Simulation summary

Within r²SCAN, Ni3In3Co4 in P3m1 is found to have a crystal density of 8.374 g/cc, an average nearest-neighbor distance ⟨d_NN⟩ of 2.522 Å, a length of lattice vector a of 2.802 Å, a c of 22.06 Å and a ⟨d_NN⟩ (In site, 12-fold coordination) of 2.994 Å.